TbSn3Bi5 [P4/nmm]
functional: r2SCAN+rVV10
formation energy from the elements: -0.17 eV/atom

Fe<sub>3</sub>NS<sub>2</sub> [#5]
functional: r2SCAN meta-GGA
formation energy from the elements: -0.36 eV/atom

La3YO6 [R-3]
functional: r2SCAN meta-GGA
formation energy from the elements: -3.74 eV/atom

Pd<sub>12</sub>Co<sub>3</sub>Ti<sub>4</sub>Sc [#160]
functional: r2SCAN meta-GGA
formation energy from the elements: -0.57 eV/atom

TcW<sub>6</sub>Si<sub>2</sub> [#139]
functional: r2SCAN meta-GGA
formation energy from the elements: -0.07 eV/atom

Ni<sub>2</sub>Co [#62]
functional: r2SCAN meta-GGA
formation energy from the elements: 0.00 eV/atom

MgSi2Se5 [C2/m]
functional: r2SCAN+rVV10
formation energy from the elements: -0.73 eV/atom

Co<sub>2</sub>BaGeO<sub>6</sub> [#176], spin polarization neglected
functional: r2SCAN+U
formation energy from the elements: -1.92 eV/atom

Al<sub>2</sub>Mg<sub>2</sub>O<sub>5</sub> [#12]
functional: r2SCAN meta-GGA
formation energy from the elements: -3.13 eV/atom

VN<sub>2</sub>O<sub>7</sub> [#61], spin polarization neglected
functional: r2SCAN+U+rVV10
formation energy from the elements: -0.95 eV/atom

Fe<sub>4</sub>LaSi<sub>2</sub> [#166]
functional: r2SCAN meta-GGA
formation energy from the elements: -0.41 eV/atom

Rh<sub>2</sub>NiSb<sub>3</sub> [#62]
functional: r2SCAN+rVV10
formation energy from the elements: -0.43 eV/atom